| compound | space group | case | method | remark | isotropic ¹⁷⁷Hf hyperfine coupling a [MHz] | axial ¹⁷⁷Hf hyperfine coupling b (A∥ = a + 2b) [MHz] |
|---|---|---|---|---|---|---|
| monoclinic HfO2 | P21/c | Ru_Hf center, charge +2, spin 1, about C1 symmetry, nucleus: Hf with 7 O at 2.03 to 2.23 Å, 3.43 Å from the atom with the most spin | PBEsol on HSE06 geometries | hardly checked against measurements for such a metal; the isotropic part lacks core polarization | 5.89 | 1.06 |